Calculated properties

According to r²SCAN, Ta2VIr (Fm-3m) has a net magnetic moment of 0.00 μB/atom.

At the r²SCAN+rVV10 level, the (100) facet of BaTe3 (P-421m) shows a semilocal electron affinity of 4.34 eV and a semilocal ionisation energy of 5.44 eV.

According to r²SCAN, the (11-23) facet of La3O3Se (R-3) has a surface energy of 0.55 J/m2.

According to r²SCAN, the (001) facet of HfSiSe (P4/nmm) has an adsorption energy of H by r2SCAN of 0.85 eV.

At the r²SCANh level, Sr4MnSn5O16 (C2/m) shows a theoretical band gap of 3.19 eV.

At the r²SCAN level, the (103) facet of MnCo5Al4 (P4/mmm) shows a surface energy of 2.50 J/m2.

At the r²SCAN+rVV10 level, the (130) facet of KDyZnSe3 (Cmcm) shows a surface energy of 0.48 J/m2.

According to r²SCAN, Gd24YGa7O48 (Cm) (remark: the magnetic order is undecided) has a largest atomic moment of 6.86 μB, a magnetisation of 0.00 T and a lead of parallel spins over the best other order of -3 meV per magnetic atom.